With r2SCAN, we obtain for an In atom (bonded to 6 O; to 5 O without the defect; 3.94 Å from the defect) at an O vacancy (charge 0; the missing O was bonded to 4 In; nearest metals In at 2.0 Å, In at 2.1 Å, In at 2.2 Å, In at 2.6 Å and Ga at 3.5 Å) in amorphous In-Ga-Zn oxide (In:Ga:Zn = 3:1:2) (remark: not checked against measurements; a learned potential made the glass; includes a lasting rearrangement of the glass; with the core hole its sign may differ) an initial-state In 1s core-level binding energy shift relative to the In average in the defect-free film of 0.69 eV and an In 1s binding energy shift in the initial-state approximation, relative to the same atom without the defect of 0.03 eV.